Calculated properties

[ωB97M-V//ωB97X-D3(BJ)] metathesis reaction WH2F4 + BH3 → WH3F3 + BH2F in the gas phase (remark: not checked against measurements): enthalpy of reaction at 298 K = -68.3 kJ/mol, ΔG_r at 1 bar and 100 °C = -78.9 kJ/mol, ΔG_r at 1 bar and 200 °C = -81.6 kJ/mol, ΔG_r at 1 bar and 300 °C = -84.3 kJ/mol, ΔG_r at 1 bar and 400 °C = -86.9 kJ/mol
[PW6B95-D3(BJ)//ωB97X-D3(BJ)] protolytic cleavage of a ligand from PtCl2(CO)2 by (CH3)2NNH2 yielding Pt(CH3N(CH3)NH)Cl(CO)2 and HCl in the gas phase (remark: the same calculation in ωB97M-V missed its lab check on transition metals' reaction enthalpies): enthalpy of reaction at 298 K = 51.3 kJ/mol
[r²SCAN-D4//ωB97X-D3(BJ)] protolytic cleavage of a ligand from RuF5 by HN(CH3)2 yielding Ru(N(CH3)2)F4 and HF in the gas phase (remark: the same calculation in ωB97M-V missed its lab check on transition metals' reaction enthalpies): enthalpy of reaction at 298 K = -120.9 kJ/mol
[r²SCAN-D4//ωB97X-D3(BJ)] formation of CoH2(SiH3)(PF3)3 from CoH(PF3)3 and SiH4 by gas-phase oxidative addition (remark: the same calculation in ωB97M-V missed its lab check on transition metals' reaction enthalpies): enthalpy of reaction at 298 K = -134.5 kJ/mol
[ωB97M-V//ωB97X-D3(BJ)] gas-phase protolysis MoHCp(CO)3 + N2H4 → Mo(NH2NH)Cp(CO)3 + H2 (remark: this method missed its lab check on transition metals' reaction enthalpies): enthalpy of reaction at 298 K = 79.2 kJ/mol, ΔG_r at 1 bar and 100 °C = 96.3 kJ/mol, ΔG_r at 1 bar and 200 °C = 100.5 kJ/mol, ΔG_r at 1 bar and 300 °C = 104.3 kJ/mol, ΔG_r at 1 bar and 400 °C = 107.9 kJ/mol
[ωB97M-V//ωB97X-D3(BJ)] gas-phase abstraction pathway from Ti(CH3)Cl3 + H to Ti(CH2)Cl3 + H2 (remark: this method missed its lab check on transition metals' reaction enthalpies): enthalpy of reaction at 298 K = -15.7 kJ/mol, ΔG_r at 1 bar and 100 °C = -31.4 kJ/mol, ΔG_r at 1 bar and 200 °C = -35.3 kJ/mol, ΔG_r at 1 bar and 300 °C = -39.3 kJ/mol, ΔG_r at 1 bar and 400 °C = -43.2 kJ/mol
[ωB97M-V//ωB97X-D3(BJ)] the gas-phase protolysis ScBr3 + (CH3)3CNH2 → Sc((CH3)3CNH)Br2 + HBr (remark: this method missed its lab check on transition metals' reaction enthalpies): enthalpy of reaction at 298 K = 78.4 kJ/mol, ΔG_r at 1 bar and 100 °C = 87.9 kJ/mol, ΔG_r at 1 bar and 200 °C = 90.6 kJ/mol, ΔG_r at 1 bar and 300 °C = 93.2 kJ/mol, ΔG_r at 1 bar and 400 °C = 95.7 kJ/mol
[CCSD(T)//ωB97X-D3(BJ)] the gas-phase abstraction PtCl2(CO)2 + GeH3 → PtCl(CO)2 + GeH3Cl (remark: the same calculation in ωB97M-V missed its lab check on transition metals' reaction enthalpies; strong spin-orbit coupling is left out): enthalpy of reaction at 298 K = -80.0 kJ/mol
[PW6B95-D3(BJ)//ωB97X-D3(BJ)] the gas-phase ligand exchange BBr3 + SiCl(CH3)3 → BBr2Cl + SiBr(CH3)3 (remark: not checked against measurements): enthalpy of reaction at 298 K = -7.4 kJ/mol
[PW6B95-D3(BJ)//ωB97X-D3(BJ)] metathesis reaction Pt(CH3)2(CO)2 + AlH3 → PtH(CH3)(CO)2 + AlH2(CH3) in the gas phase (remark: not checked against measurements): enthalpy of reaction at 298 K = -45.8 kJ/mol
[PBE0-D3(BJ)//ωB97X-D3(BJ)] metathesis reaction IrCl3 + AlI3 → IrCl2I + AlClI2 in the gas phase (remark: not checked against measurements; strong spin-orbit coupling is left out): enthalpy of reaction at 298 K = -62.3 kJ/mol
[PW6B95-D3(BJ)//ωB97X-D3(BJ)] gas-phase abstraction reaction of Nb(CH3)3Cl2 with NH2 to give Nb(CH2)(CH3)2Cl2 and NH3 (remark: the same calculation in ωB97M-V missed its lab check on transition metals' reaction enthalpies; a species has a lower, rearranged form): enthalpy of reaction at 298 K = -44.7 kJ/mol
[PBE0-D3(BJ)//ωB97X-D3(BJ)] metathesis reaction HfI4 + In(CH3)3 → Hf(CH3)I3 + In(CH3)2I in the gas phase (remark: not checked against measurements): enthalpy of reaction at 298 K = -11.8 kJ/mol
[PBE0-D3(BJ)//ωB97X-D3(BJ)] metathesis reaction RhH(CO)4 + In(CH3)3 → Rh(CH3)(CO)4 + InH(CH3)2 in the gas phase (remark: not checked against measurements): enthalpy of reaction at 298 K = 50.5 kJ/mol
[ωB97M-V//ωB97X-D3(BJ)] the gas-phase ligand exchange NbF5 + GeH4 → NbHF4 + GeH3F (remark: not checked against measurements): enthalpy of reaction at 298 K = 104.6 kJ/mol, ΔG_r at 1 bar and 100 °C = 95.4 kJ/mol, ΔG_r at 1 bar and 200 °C = 92.8 kJ/mol, ΔG_r at 1 bar and 300 °C = 90.1 kJ/mol, ΔG_r at 1 bar and 400 °C = 87.4 kJ/mol
[PW6B95-D3(BJ)//ωB97X-D3(BJ)] gas-phase abstraction Rh(C2H4)2(acac) + NH2 → Rh(CH3C(O)CHC(CH2)O)(C2H4)2 + NH3, acac: acetylacetonate (remark: the same calculation in ωB97M-V missed its lab check on transition metals' reaction enthalpies): enthalpy of reaction at 298 K = -56.7 kJ/mol
[ωB97M-V//ωB97X-D3(BJ)] the gas-phase addition W((CH3)3CN)2(N(CH3)2)2 + N2H4 → W((CH3)3CNH)((CH3)3CN)(N(CH3)2)2(NH2NH) (remark: not checked against measurements): enthalpy of reaction at 298 K = -11.4 kJ/mol, ΔG_r at 1 bar and 100 °C = 61.6 kJ/mol, ΔG_r at 1 bar and 200 °C = 80.2 kJ/mol, ΔG_r at 1 bar and 300 °C = 98.4 kJ/mol, ΔG_r at 1 bar and 400 °C = 116.2 kJ/mol
[PW6B95-D3(BJ)//ωB97X-D3(BJ)] homogeneous gas-phase protolytic reaction between AlH(CH3)(OH) and H2O producing AlH(OH)2 and CH4: enthalpy of reaction at 298 K = -141.1 kJ/mol
[PBE0-D3(BJ)//ωB97X-D3(BJ)] the gas-phase protolysis HfH(CH3O)3 + H2 → HfH2(CH3O)2 + CH3OH (remark: the same calculation in ωB97M-V missed its lab check on transition metals' reaction enthalpies): enthalpy of reaction at 298 K = 171.3 kJ/mol
[r²SCAN-D4//ωB97X-D3(BJ)] the gas-phase ligand exchange RhCl3 + SiH2I2 → RhCl2I + SiH2ClI (remark: not checked against measurements; a ground state's spin is unsure): enthalpy of reaction at 298 K = -92.7 kJ/mol
[CCSD(T)//ωB97X-D3(BJ)] homogeneous gas-phase protolytic reaction between RuF5 and CH3OH producing Ru(CH3O)F4 and HF (remark: the same calculation in ωB97M-V missed its lab check on transition metals' reaction enthalpies): enthalpy of reaction at 298 K = -86.7 kJ/mol
[CCSD(T)//ωB97X-D3(BJ)] metathesis reaction TiBr4 + GeH4 → TiHBr3 + GeH3Br in the gas phase (remark: not checked against measurements): enthalpy of reaction at 298 K = 108.4 kJ/mol
[r²SCAN-D4//ωB97X-D3(BJ)] the gas-phase ligand exchange AlF3 + SiCl(CH3)3 → AlClF2 + SiF(CH3)3 (remark: not checked against measurements): enthalpy of reaction at 298 K = -18.4 kJ/mol
[CCSD(T)//ωB97X-D3(BJ)] homogeneous gas-phase protolytic reaction between MoBr4 and N2H4 producing Mo(NH2NH)Br3 and HBr (remark: the same calculation in ωB97M-V missed its lab check on transition metals' reaction enthalpies): enthalpy of reaction at 298 K = -7.1 kJ/mol
[PW6B95-D3(BJ)//ωB97X-D3(BJ)] the gas-phase protolysis AlF3 + CH3CH2OH → Al(CH3CH2O)F2 + HF: enthalpy of reaction at 298 K = 39.2 kJ/mol
[CCSD(T)//ωB97X-D3(BJ)] gas-phase ligand exchange Ti(CH3)2CpCl + Al(CH3)3 → Ti(CH3)3Cp + Al(CH3)2Cl (remark: not checked against measurements): enthalpy of reaction at 298 K = 34.6 kJ/mol
[PW6B95-D3(BJ)//ωB97X-D3(BJ)] gas-phase protolysis of the scandium complex Sc(N(CH3)2)3 by HCOOH to give Sc(N(CH3)2)2(HCOO) + HN(CH3)2 (remark: the same calculation in ωB97M-V missed its lab check on transition metals' reaction enthalpies): enthalpy of reaction at 298 K = -161.8 kJ/mol
[CCSD(T)//ωB97X-D3(BJ)] formation of RuH(GeH3)(CO)4 from Ru(CO)4 and GeH4 by gas-phase oxidative addition (remark: the same calculation in ωB97M-V missed its lab check on transition metals' reaction enthalpies): enthalpy of reaction at 298 K = -157.2 kJ/mol
[ωB97M-V//ωB97X-D3(BJ)] the gas-phase protolysis MoH2Cl3 + H2 → MoH3Cl2 + HCl (remark: this method missed its lab check on transition metals' reaction enthalpies): enthalpy of reaction at 298 K = 84.8 kJ/mol, ΔG_r at 1 bar and 100 °C = 79.7 kJ/mol, ΔG_r at 1 bar and 200 °C = 78.2 kJ/mol, ΔG_r at 1 bar and 300 °C = 76.9 kJ/mol, ΔG_r at 1 bar and 400 °C = 75.7 kJ/mol
[CCSD(T)//ωB97X-D3(BJ)] metathesis reaction VCl4 + Zn(C2H5)2 → V(C2H5)Cl3 + Zn(C2H5)Cl in the gas phase (remark: not checked against measurements): enthalpy of reaction at 298 K = -56.0 kJ/mol
[optB88-vdW//PBE0-D3(BJ)] the gas-phase reaction CH2CCHNCH2 → CH2NCHCCH + H (remark: not checked against measurements): reaction enthalpy at 298 K = 348.7 kJ/mol
[PBE0-D3(BJ)//ωB97X-D3(BJ)] metathesis reaction InF3 + SiCl(CH3)3 → InClF2 + SiF(CH3)3 in the gas phase (remark: not checked against measurements): enthalpy of reaction at 298 K = -97.6 kJ/mol